A Hf atom (in Cl3HHfLaO2; bonded to O and 3 Cl, and to O of the surface) of the adsorbed product of the step La-O-H* + HfCl4 → La-O-HfCl3* + HCl (earlier: LaCp3 binds at O-H and loses Cp as CpH, then H2O replaces the grafted group's Cp with OH, releasing CpH (twice)) on (101) face of alpha-cristobalite SiO2 carrying 4.9 hydroxyls per square nanometre as single silanols (coverage 0.61 per nm²) was studied in r2SCAN on r2SCAN+rVV10 geometries (remark: the product may have lower forms; less sure, as electrons probably drifted into a level that the hole pulls down), where its QTAIM charge of Hf in the presence of the core hole, including the hole's charge equals 2.48 e and its gain in QTAIM electron population of the adsorbate due to the core hole (exaggerates the charge transfer) equals 0.14.

CHCHCCH(ads) → CHCHCC(ads) + H(ads) on the Cu(111) surface was studied in harmonic transition-state theory on r2SCAN+rVV10//rev-vdW-DF2 (remark: the same calculation in rev-vdW-DF2 missed its lab check on barriers), where its log₁₀ of the forward rate constant kf (s⁻¹) at 200 °C equals 0.6, its log₁₀ of the forward rate constant kf (s⁻¹) at 300 °C equals 2.9, its log₁₀ of the forward rate constant kf (s⁻¹) at 400 °C equals 4.5 and its log10 of the reverse reaction rate per site in s⁻¹ at unit coverages and 300 °C equals 4.1.

the gas-phase dissociative electron attachment e⁻ + InMe2(dmae) → InMe2 + dmae⁻ (dmae: 2-dimethylaminoethoxo) was studied in r2SCAN-D4//ωB97X-D3(BJ) (remark: not checked against measurements), where its thermodynamic threshold (T = 0 K) equals 2.14 eV.

Y2Au2In (P4/mbm) (r2SCAN structure) was studied in DFT (PBEsol), where its mean Fermi velocity vF equals 4.82 ×10⁵ m/s.